Compound & Space group & System & Method & Remark & Result \\
\hline
B20 CoSi & - & $\mathrm{Pd_{Co}}$ & r2SCAN meta-GGA & not checked against measurements & lowest principal value of the elastic dipole (positive if it expands the crystal) 8.8 eV; middle principal value of the elastic dipole (positive if it expands the crystal) 8.8 eV; highest principal value of the elastic dipole (positive if it expands the crystal) 11.5 eV \\
4H-SiC & - & $\mathrm{Ru_{Si}}$, in its lowest form at each charge & r2SCAN meta-GGA & not checked against measurements & lowest principal value of the elastic dipole (positive if it expands the crystal) (charge -1, Fermi level at the valence band top) 5.2 eV; middle principal value of the elastic dipole (positive if it expands the crystal) (charge -1, Fermi level at the valence band top) 5.2 eV; highest principal value of the elastic dipole (positive if it expands the crystal) (charge -1, Fermi level at the valence band top) 15.4 eV \\
alpha-MoSi$_{2}$ & I4/mmm & $\mathrm{Al_{Si}}$ & DFT (PBEsol) & not checked against measurements & lowest principal value of the elastic dipole (positive if it expands the crystal) 0.7 eV; middle principal value of the elastic dipole (positive if it expands the crystal) 0.7 eV; highest principal value of the elastic dipole (positive if it expands the crystal) 7.3 eV \\
C54-TiSi$_{2}$ & - & vanadium substitutional on titanium & DFT (PBEsol) & not checked against measurements & lowest principal value of the elastic dipole (positive if it expands the crystal) -4.9 eV; middle principal value of the elastic dipole (positive if it expands the crystal) -4.2 eV; highest principal value of the elastic dipole (positive if it expands the crystal) -3.7 eV \\
bcc Mo & - & $\mathrm{Mg_{Mo}}$-$\mathrm{V_{Mo}}$ complex, in the lowest form on its migration path & DFT (PBEsol) & a rival form or path lies close; this method missed its lab check & lowest principal value of the elastic dipole (positive if it expands the crystal) -10.6 eV; middle principal value of the elastic dipole (positive if it expands the crystal) -6.4 eV; highest principal value of the elastic dipole (positive if it expands the crystal) -6.4 eV \\
InGaZnO$_{4}$ (indium gallium zinc oxide) & P2/m & $\mathrm{V_{Zn}}$, with its cations ordered, in its lowest form at each charge & HSE06 hybrid DFT & not checked against measurements & lowest principal value of the elastic dipole (positive if it expands the crystal) (charge -2, Fermi level at the valence band top) -5.6 eV; middle principal value of the elastic dipole (positive if it expands the crystal) (charge -2, Fermi level at the valence band top) 2.9 eV; highest principal value of the elastic dipole (positive if it expands the crystal) (charge -2, Fermi level at the valence band top) 4.8 eV \\
wurtzite GaN & P6$_{3}$mc & $\mathrm{Cu_{Ga}}$, in its lowest form at each charge & HSE06 hybrid DFT & not checked against measurements & lowest principal value of the elastic dipole (positive if it expands the crystal) (charge 0) -1.7 eV; middle principal value of the elastic dipole (positive if it expands the crystal) (charge 0) -1.5 eV; highest principal value of the elastic dipole (positive if it expands the crystal) (charge 0) 4.2 eV \\
c-In$_{2}$O$_{3}$ & - & $\mathrm{Ta_{In}}$, in its lowest form at each charge & HSE06 hybrid DFT & not checked against measurements & lowest principal value of the elastic dipole (positive if it expands the crystal) (charge +2, Fermi level at the valence band top) -2.2 eV; middle principal value of the elastic dipole (positive if it expands the crystal) (charge +2, Fermi level at the valence band top) -2.0 eV; highest principal value of the elastic dipole (positive if it expands the crystal) (charge +2, Fermi level at the valence band top) -1.7 eV \\
rock-salt MgO & - & $\mathrm{Cd_{Mg}}$, in its lowest form at each charge & DD-r2SCAN & the supercell may bias an open shell's anisotropy; not checked against measurements & lowest principal value of the elastic dipole (positive if it expands the crystal) (charge +1, Fermi level at the valence band top) 7.5 eV; middle principal value of the elastic dipole (positive if it expands the crystal) (charge +1, Fermi level at the valence band top) 7.5 eV; highest principal value of the elastic dipole (positive if it expands the crystal) (charge +1, Fermi level at the valence band top) 12.3 eV \\
β-Si$_{3}$N$_{4}$ & P6$_{3}$/m & $\mathrm{Zn_{Si}}$, in its lowest form at each charge & DD-r2SCAN & the supercell may bias an open shell's anisotropy; not checked against measurements & lowest principal value of the elastic dipole (positive if it expands the crystal) (charge -1, Fermi level at the valence band top) 11.5 eV; middle principal value of the elastic dipole (positive if it expands the crystal) (charge -1, Fermi level at the valence band top) 14.1 eV; highest principal value of the elastic dipole (positive if it expands the crystal) (charge -1, Fermi level at the valence band top) 19.2 eV \\
HfO2 & Pca21 & F on O's site next to interstitial H, in its lowest form at each charge & r2SCAN meta-GGA & the pair may not be bound; not checked against measurements & lowest principal value of the elastic dipole (positive if it expands the crystal) (charge +2, Fermi level at the valence band top) -1.5 eV; middle principal value of the elastic dipole (positive if it expands the crystal) (charge +2, Fermi level at the valence band top) 5.6 eV; highest principal value of the elastic dipole (positive if it expands the crystal) (charge +2, Fermi level at the valence band top) 7.2 eV \\
wurtzite AlN & P63mc & Au on Al's site, in its lowest form at each charge & HSE06 hybrid DFT & not checked against measurements & lowest principal value of the elastic dipole (positive if it expands the crystal) (charge -1, Fermi level at the valence band top) 5.5 eV; middle principal value of the elastic dipole (positive if it expands the crystal) (charge -1, Fermi level at the valence band top) 18.3 eV; highest principal value of the elastic dipole (positive if it expands the crystal) (charge -1, Fermi level at the valence band top) 18.3 eV \\
Cu2O & Pn-3m & Cl on O's site, in its lowest form at each charge & r2SCAN meta-GGA & not checked against measurements & lowest principal value of the elastic dipole (positive if it expands the crystal) (charge +1, Fermi level at the valence band top) 13.3 eV; middle principal value of the elastic dipole (positive if it expands the crystal) (charge +1, Fermi level at the valence band top) 13.8 eV; highest principal value of the elastic dipole (positive if it expands the crystal) (charge +1, Fermi level at the valence band top) 13.8 eV \\
anatase TiO$_{2}$ & I4$_{1}$/amd & $\mathrm{Si_{i}}$, in the lowest form on its migration path & HSE06 hybrid DFT & not checked against measurements & lowest principal value of the elastic dipole (positive if it expands the crystal) (charge +4, Fermi level at the valence band top) 16.3 eV; middle principal value of the elastic dipole (positive if it expands the crystal) (charge +4, Fermi level at the valence band top) 19.6 eV; highest principal value of the elastic dipole (positive if it expands the crystal) (charge +4, Fermi level at the valence band top) 19.9 eV \\
diamond-cubic Ge & Fd-3m & N on Ge's site next to P on Ge's site, in its lowest form at each charge & DD-r2SCAN & - & lowest principal value of the elastic dipole (positive if it expands the crystal) (charge 0) -17.9 eV; middle principal value of the elastic dipole (positive if it expands the crystal) (charge 0) -17.9 eV; highest principal value of the elastic dipole (positive if it expands the crystal) (charge 0) 4.9 eV \\
diamond cubic Si & Fd-3m & interstitial In, in the lowest form on its migration path & r2SCAN meta-GGA & a rival form or path lies close; this method missed its lab check & lowest principal value of the elastic dipole (positive if it expands the crystal) (charge +1, Fermi level at the valence band top) 9.4 eV; middle principal value of the elastic dipole (positive if it expands the crystal) (charge +1, Fermi level at the valence band top) 9.4 eV; highest principal value of the elastic dipole (positive if it expands the crystal) (charge +1, Fermi level at the valence band top) 19.0 eV \\
HfZrO$_{4}$ (hafnium zirconium oxide) & Pc & $\mathrm{Cu_{i}}$, an ordered alloy, in the lowest form on its migration path & r2SCAN meta-GGA & a rival form or path lies close; the supercell may bias an open shell's anisotropy; not checked against measurements & lowest principal value of the elastic dipole (positive if it expands the crystal) (charge +2, Fermi level at the valence band top) 10.2 eV; middle principal value of the elastic dipole (positive if it expands the crystal) (charge +2, Fermi level at the valence band top) 10.9 eV; highest principal value of the elastic dipole (positive if it expands the crystal) (charge +2, Fermi level at the valence band top) 22.6 eV \\
monoclinic ZrO2 & P21/c & interstitial Ar, in the lowest form on its migration path & DFT (PBEsol) & not checked against measurements & lowest principal value of the elastic dipole (positive if it expands the crystal) (charge 0) 11.2 eV; middle principal value of the elastic dipole (positive if it expands the crystal) (charge 0) 14.0 eV; highest principal value of the elastic dipole (positive if it expands the crystal) (charge 0) 16.8 eV \\
β-Ga$_{2}$O$_{3}$ & C2/m & $\mathrm{Te_{O}}$, in its lowest form at each charge & r2SCAN meta-GGA & not checked against measurements & lowest principal value of the elastic dipole (positive if it expands the crystal) (charge +2, Fermi level at the valence band top) 11.2 eV; middle principal value of the elastic dipole (positive if it expands the crystal) (charge +2, Fermi level at the valence band top) 22.7 eV; highest principal value of the elastic dipole (positive if it expands the crystal) (charge +2, Fermi level at the valence band top) 31.0 eV \\
cubic diamond (C) & - & $\mathrm{B_{C}}$-$\mathrm{B_{C}}$ complex, in its lowest form at each charge & r2SCAN meta-GGA & the pair may not be bound & lowest principal value of the elastic dipole (positive if it expands the crystal) (charge -2, Fermi level at the valence band top) 10.6 eV; middle principal value of the elastic dipole (positive if it expands the crystal) (charge -2, Fermi level at the valence band top) 10.6 eV; highest principal value of the elastic dipole (positive if it expands the crystal) (charge -2, Fermi level at the valence band top) 10.9 eV \\
alpha-Al$_{2}$O$_{3}$ & R-3c & $\mathrm{V_{O}}$-$\mathrm{H_{i}}$ complex, in its lowest form at each charge & HSE06 hybrid DFT & not checked against measurements & lowest principal value of the elastic dipole (positive if it expands the crystal) (charge -1, Fermi level at the valence band top) -3.7 eV; middle principal value of the elastic dipole (positive if it expands the crystal) (charge -1, Fermi level at the valence band top) 7.0 eV; highest principal value of the elastic dipole (positive if it expands the crystal) (charge -1, Fermi level at the valence band top) 20.1 eV \\
Si2N2O & Cmc21 & N on O's site, in its lowest form at each charge & DD-r2SCAN & not checked against measurements & lowest principal value of the elastic dipole (positive if it expands the crystal) (charge -1, Fermi level at the valence band top) 0.8 eV; middle principal value of the elastic dipole (positive if it expands the crystal) (charge -1, Fermi level at the valence band top) 2.6 eV; highest principal value of the elastic dipole (positive if it expands the crystal) (charge -1, Fermi level at the valence band top) 10.5 eV \\
A-La$_{2}$O$_{3}$ & - & $\mathrm{Sc_{La}}$, in its lowest form at each charge & HSE06 hybrid DFT & the supercell may bias an open shell's anisotropy; unreliable, as a carrier is only weakly bound; not checked against measurements & lowest principal value of the elastic dipole (positive if it expands the crystal) (charge -1, Fermi level at the valence band top) -3.7 eV; middle principal value of the elastic dipole (positive if it expands the crystal) (charge -1, Fermi level at the valence band top) -2.5 eV; highest principal value of the elastic dipole (positive if it expands the crystal) (charge -1, Fermi level at the valence band top) -0.7 eV \\
fluorite-type CoSi$_{2}$ & - & $\mathrm{H_{i}}$, in the lowest form on its migration path & DFT (PBEsol) & not checked against measurements & lowest principal value of the elastic dipole (positive if it expands the crystal) 0.2 eV; middle principal value of the elastic dipole (positive if it expands the crystal) 4.2 eV; highest principal value of the elastic dipole (positive if it expands the crystal) 4.2 eV \\
cubic Sc$_{2}$O$_{3}$ & Ia-3 & $\mathrm{V_{Sc}}$-$\mathrm{H_{i}}$ complex, in its lowest form at each charge & r2SCAN meta-GGA & not checked against measurements & lowest principal value of the elastic dipole (positive if it expands the crystal) (charge -2, Fermi level at the valence band top) 1.9 eV; middle principal value of the elastic dipole (positive if it expands the crystal) (charge -2, Fermi level at the valence band top) 7.2 eV; highest principal value of the elastic dipole (positive if it expands the crystal) (charge -2, Fermi level at the valence band top) 7.4 eV \\
cubic BN & - & $\mathrm{V_{N}}$-$\mathrm{H_{i}}$ complex, in its lowest form at each charge & r2SCAN meta-GGA & not checked against measurements & lowest principal value of the elastic dipole (positive if it expands the crystal) (charge +1, Fermi level at the valence band top) 1.9 eV; middle principal value of the elastic dipole (positive if it expands the crystal) (charge +1, Fermi level at the valence band top) 1.9 eV; highest principal value of the elastic dipole (positive if it expands the crystal) (charge +1, Fermi level at the valence band top) 13.0 eV \\
W & Im-3m & $\mathrm{H_{i}}$, in the lowest form on its migration path & r2SCAN meta-GGA & the same calculation in PBEsol missed its lab check & lowest principal value of the elastic dipole (positive if it expands the crystal) 5.2 eV; middle principal value of the elastic dipole (positive if it expands the crystal) 5.4 eV; highest principal value of the elastic dipole (positive if it expands the crystal) 5.4 eV \\
alpha-quartz SiO$_{2}$ & P3$_{2}$21 & $\mathrm{Sc_{Si}}$, in its lowest form at each charge & HSE06 hybrid DFT & the supercell may bias an open shell's anisotropy; not checked against measurements & lowest principal value of the elastic dipole (positive if it expands the crystal) (charge 0) 1.1 eV; middle principal value of the elastic dipole (positive if it expands the crystal) (charge 0) 2.7 eV; highest principal value of the elastic dipole (positive if it expands the crystal) (charge 0) 9.8 eV \\
rock-salt TiN & Fm-3m & $\mathrm{As_{N}}$-$\mathrm{V_{N}}$ complex, in the lowest form on its migration path & r2SCAN meta-GGA & a rival form or path lies close; not checked against measurements & lowest principal value of the elastic dipole (positive if it expands the crystal) 24.3 eV; middle principal value of the elastic dipole (positive if it expands the crystal) 27.0 eV; highest principal value of the elastic dipole (positive if it expands the crystal) 29.9 eV \\
hcp Co & P6$_{3}$/mmc & $\mathrm{V_{Co}}$ & RPBE & this method missed its lab check & lowest principal value of the elastic dipole (positive if it expands the crystal) -4.1 eV; middle principal value of the elastic dipole (positive if it expands the crystal) -4.1 eV; highest principal value of the elastic dipole (positive if it expands the crystal) -3.2 eV \\
zinc-blende GaP & - & $\mathrm{Si_{Ga}}$-$\mathrm{H_{i}}$ complex, in its lowest form at each charge & DD-r2SCAN & not checked against measurements & lowest principal value of the elastic dipole (positive if it expands the crystal) (charge 0) -2.7 eV; middle principal value of the elastic dipole (positive if it expands the crystal) (charge 0) 0.0 eV; highest principal value of the elastic dipole (positive if it expands the crystal) (charge 0) 0.0 eV \\
Ta & Im-3m & $\mathrm{Sn_{Ta}}$-$\mathrm{V_{Ta}}$ complex, in the lowest form on its migration path & RPBE & a rival form or path lies close; the same calculation in PBEsol missed its lab check & lowest principal value of the elastic dipole (positive if it expands the crystal) -6.8 eV; middle principal value of the elastic dipole (positive if it expands the crystal) -5.3 eV; highest principal value of the elastic dipole (positive if it expands the crystal) -5.3 eV \\